DFT-r2SCAN predicts that Zr8C3O2 (C2/m, #12) has a real permittivity ε′ at 633 nm of 1.5 and an imaginary part of the dielectric constant at a wavelength of 633 nm of 14.
DFT-r2SCAN gives Sc4AsTeSe2 (P2/m, #10) an unscreened free-electron (Drude) plasma energy of 3.60 eV, a lowest of the three principal unscreened plasma energies of 2.81 eV, a lowest plasmon energy of 17.75 eV, an opaque-surface solar absorptance α_sol of 56 %, a VLT (10 nm film) of 60 % and a spectral extent of optical hyperbolicity of 0.25 eV.
DFT-r2SCAN gives LaRhTiO6 (C2, #5) an on-site magnetic moment m_Rh of 0.85 Bohr magnetons.
DFT-HSE06 predicts that Cr(SO4)F (C2/c, #15) has a calculated min. direct gap of 4.76 eV.
DFT-HSE06 gives Pb2O3 (P21/c, #14) a calculated electronic band gap of 2.00 eV.
r2SCAN+rVV10 gives AuGa5Te8 (C2, #5) a shear elastic modulus of 20.8 GPa, an E-modulus of 52.7 GPa, a Poisson's ratio of 0.26, a ρ_calc of 6.10 g/cc, a hydrostatic bulk modulus of 37.3 GPa and an elastic anisotropy index Aᵁ of 0.68.
DFT-HSE06 predicts that W3MoTe2Se6 (P3m1) has a calculated electronic band gap of 0.90 eV.
r2SCAN+rVV10 predicts that Rb3K2NaI6 (C2/m, #12) has a V_zz(K) of 0.43 ×10²¹ V/m², a potassium electric field gradient (EFG) asymmetry parameter of 0.07, a magnitude of C_Q(K) of 0.626 MHz, a highest-frequency K NQR line of 0.313 MHz, a V_zz(Na) of 0.041 ×10²¹ V/m² and a sodium electric field gradient (EFG) asymmetry parameter of 0.75.